Computed values

We ran r2SCAN on MgGeN2 in R-3m (+3% biaxial strain in the (10-10) plane) and found that its volume is 10 Å³ per atom.

When MgNiCu in No. 74 is calculated with r²SCAN+rVV10, the formation energy is -0.1 eV per atom.

We ran r2SCAN on Mg4SSe2Te in No. 115 (+1.6% uniaxial strain parallel to [110]) (remark: without LO-TO splitting) and found that its highest zone-center phonon frequency is 339 cm⁻¹.

When YLu2ScO6 in No. 1 is calculated with SevenNet-0 (machine-learned potential), the shear modulus (Hill average) is 64.34 GPa, the Young's modulus (Hill average) is 168.9 GPa, the Poisson's ratio (Hill average) is 0.313, the longitudinal speed of sound in a polycrystal is 5.824 km/s, the transverse speed of sound in a polycrystal is 3.040 km/s and the elastic Debye temperature is 421.9 K.

When VRhSb in No. 216 is calculated with TM, the volume is 18 Å³ per atom.

We ran r2SCAN on LaScIn in No. 129 and found that its resistivity times mean free path, ρλ (along c) is 12.15 10⁻¹⁶ Ω m².

When Li3GdAs2 in P-3m1 is calculated with HSE06, the computed band gap is 0.3 eV.

When KTaF6 in No. 225 is calculated with SevenNet-l3i5 (machine-learned potential) (remark: without LO-TO splitting), the highest zone-center phonon frequency is 682 cm⁻¹.

We ran HISS on K2TeBr4I2 in No. 87 (in the Rb2TeBr4I2 lattice) and found that its computed smallest direct gap is 3.058 eV.

We ran r2SCAN on Ra2Be4As3P in No. 38 and found that its volume is 20 Å³ per atom.

When zinc-blende BeTe (under biaxial strain of +1% in the (111) plane) is calculated with TM, the volume is 22 Å³ per atom.

We ran HSE06 on KLiCdTe2 in No. 119 and found that its formation energy is -1.0 eV per atom.

We ran PBEsol+D3 on Al3Ga2PAs4 in No. 44 (P = 1 GPa) and found that its volume is 22 Å³ per atom.

When PtGeS in P213 is calculated with r2SCAN, the formation energy is -0.7 eV per atom.

We ran r2SCAN on pyrochlore Lu2Hf2O7 in No. 227 and found that its volume is 13 Å³ per atom.

We ran HSE06 on LiScSSe in Cc and found that its formation energy is -1.7 eV per atom.

When Hg2Al in No. 65 is calculated with r2SCAN, the formation energy is 0.2 eV per atom.

When Ru3Rh2Pt in No. 156 is calculated with r2SCAN, the density of states within about 0.2 eV of the Fermi level is 1.093 states/eV per atom, the Drude plasma energy (mean over directions) is 7.458 eV, the Drude plasma energy (in the basal plane) is 8.227 eV, the Drude plasma energy (along c) is 5.611 eV, the resistivity times mean free path, ρλ (mean over directions) is 4.951 10⁻¹⁶ Ω m² and the resistivity times mean free path, ρλ (in the basal plane) is 4.013 10⁻¹⁶ Ω m².

We ran HSE06 on MoW3O12 in Pm and found that its highest zone-centre vibration of the computed cell is 1077 cm⁻¹.

When BGa2As2Sb in No. 156 is calculated with PBEsol (remark: without LO-TO splitting), the highest zone-center phonon frequency is 605 cm⁻¹.

We ran PBEsol on Ta2V3C2N3 in No. 187 and found that its density of states within about 0.2 eV of the Fermi level is 0.510 states/eV per atom, its shear modulus (Hill average) is 198.7 GPa, its Young's modulus (Hill average) is 495.7 GPa, its elastic constant C11 is 570.6 GPa, its elastic constant C12 is 215.3 GPa and its elastic constant C13 is 135.8 GPa.

When Sn2O3 in C2/m (-2% biaxial strain in the (001) plane) is calculated with rVV10, the volume is 16 Å³ per atom.

We ran vdW-DF2 on Sr2PdAl2Ga in No. 187 and found that its volume is 28 Å³ per atom.

When Hg3Ga3S3Te2Se in P31m is calculated with r2SCAN (remark: doubtful: it includes the strain energy of another functional's geometry), the formation energy is -0.3 eV per atom.